DFT results

[rev-vdW-DF2] C-doped Ir(111) (one substitutional dopant, site 2.2 Å below the surface), optimized geometry has C off its nominal site: Δz of C from the topmost clean-surface atoms (positive outward) = -0.98 Å, off-site displacement of C = 1.98 Å, minimum C–Ir interatomic distance = 1.99 Å, net Bader charge of C = -0.48 e, largest atomic displacement in the host lattice = 0.17 Å
[r2SCAN on HSE06 geometries] rutile (TiO₂), gallium-on-titanium substitution (Ga_{Ti}), charge 0, spin 1/2, about C1 symmetry, nucleus: O with 3 Ti at 1.92 to 2.01 Å, 2.74 Å from the atom with the most spin, mean of 2 alike: ¹⁷O quadrupolar coupling constant C_Q = 1.32 MHz, ∫(ρ↑ − ρ↓) dV over the atom's Voronoi cell = 0.026 electrons
[r2SCAN-D4//ωB97X-D3(BJ)] an intermediate of the gas-phase ligand exchange MoO2I2 + BH3 → MoH(O)2I + BH2I, singlet, whose only reacting bonds are the old Mo-I and the new Mo-H, off the path (remark: not checked against measurements): ΔH(298 K) relative to separated reactants = -100.8 kJ mol⁻¹
[rev-vdW-DF2] the reaction Al(C2H5)2* → Al(C2H5)* + C2H5* on Al/Rh-terminated RhAl(110) (remark: this method missed its lab check): energy barrier for the surface reaction from the adsorbed initial state = 0.20 eV